When an O atom (bonded to 1 In, 1 Ga and 1 Zn; 2.71 Å from the defect) at interstitial H (charge -1; as H on metal; nearest metals In at 1.9 Å, In at 2.0 Å, Ga at 2.7 Å, In at 3.1 Å and Zn at 3.2 Å) in In-Ga-Zn oxide (amorphous, 2:3:1 metal atomic ratio) is calculated with r2SCAN (remark: not checked against measurements; a learned potential made the glass; usually not the lowest form at this charge; includes a lasting rearrangement of the glass; without the cell's charged background, about 0.2 eV higher per unit of positive charge; with the core hole its sign may differ), the initial-state contribution to the O 1s binding energy shift from the average over O atoms in the defect-free film is -0.35 eV and the initial-state O 1s core-level binding energy shift relative to the same atom in the defect-free structure is -0.18 eV. We ran r2SCAN on an O atom (bonded to 2 Ga and 1 Zn; 3.04 Å from the defect) at interstitial H (charge -1; as a hydroxyl; nearest metals Ga at 2.4 Å, Zn at 2.4 Å, Zn at 2.8 Å, Zn at 3.0 Å and Zn at 3.1 Å) in amorphous gallium-zinc oxide (1:5 Ga:Zn) (remark: not checked against measurements; a learned potential made the glass; metals trap two of the electrons, and in HSE06 such forms are almost never as stable as charge +1; includes a lasting rearrangement of the glass; without the cell's charged background, about 0.2 eV higher per unit of positive charge; with the core hole its sign may differ) and found that its initial-state contribution to the O 1s binding energy shift from the average over O atoms in the defect-free film is 0.05 eV and its initial-state O 1s core-level binding energy shift relative to the same atom in the defect-free structure is 0.02 eV.